## BaK2GeSSe3 (P1)
LAK results
remark: doubtful: it includes the strain energy of another functional's geometry
formation energy: -1.35 eV/atom

## baddeleyite-type TiO2 (P21/c), +3% uniaxial strain along [010]
GGA-PBEsol results
hole mass (harmonic mean over directions): 1.002 m_e
energy relative to the unstrained cell: 7.828 meV/atom
uniaxial stress, positive in tension: 8.987 GPa
measured: unstrained TiO2 (anatase, I41/amd): hole mass = 0.8 m_e

## CaNi2Sb2O4Se2 (I4/mmm)
r2SCAN+rVV10 results
lattice constant a: 3.736 Å
lattice constant c: 25.60 Å
density: 5.792 g/cm³
mean distance to the nearest neighbour: 2.195 Å
shortest distance from O to its first shell of neighbours: 2.079 Å
longest distance from O to its first shell of neighbours: 2.079 Å

## LiNbO3-type zinc metagermanate (R3c, #161), -2.4% (11$\bar{2}$0) biaxial strain
HSE results
theoretical smallest direct gap: 3.981 eV
median energy of the optical transitions: 12.34 eV

## Nb2VN3 (R32)
r²SCAN results
lattice constant a: 5.009 Å
lattice constant c: 8.408 Å
density: 7.600 g/cm³
mean distance to the nearest neighbour: 2.167 Å
shortest distance from V to its first shell of neighbours: 2.177 Å
longest distance from V to its first shell of neighbours: 2.177 Å

## MoIr$_{2}$ (P6/mmm, #191), cell parameters taken from MoNi$_{2}$
HSE results
theoretical band gap: 0.00 eV

## Fe$_{2}$Co$_{3}$Pd$_{2}$ (C2/m, #12)
HSE12s results
density of states within about 0.2 eV of the Fermi level: 0.309 states/eV per atom
spin polarisation near the Fermi level: -36.08 %
largest spin moment on one atom: 3.397 μB

## NbMo3Se5Te3 (P3m1)
SCAN results
theoretical band gap: 0.00 eV